Simulation summary

Task: estimate the r2SCAN result for a neutral germanium-on-aluminum antisite (GeAl) in Y3IrAl3SnGe in P3, no. 143 (27-site supercell).
Answer: density of states N(E) averaged over approximately EF ± 0.4 eV 0.318 states/eV per atom

Q: What does PBEsol give for a neutral argon interstitial (Ar_i) in CuSO4 in P-42c, no. 112 (24-site supercell) (remark: doubtful)?
A: The density of states N(E) averaged over approximately EF ± 0.4 eV is 0.291 states/eV per atom, the spin polarization around the Fermi energy is -45.59 %, the total spin magnetic moment of the cell is 1.994 μB and the highest spin moment of any atom is 0.572 μB.

Q: What does PBEsol give for a neutral vacancy on the gallium sublattice (VGa) (14-fold site) in ScCoGa3 in Pm-3m, no. 221 (30-site supercell)?
A: The density of states N(E) averaged over approximately EF ± 0.4 eV is 0.519 states/eV per atom.

Q: What does r²SCAN+SOC give for germanium on the gallium site (GeGa) in ordered SrGa0.5Al3.5 in P-4m2, no. 115 (sublattice concentration 1/4)?
A: The density of states N(E) averaged over approximately EF ± 0.4 eV is 0.238 states/eV per atom.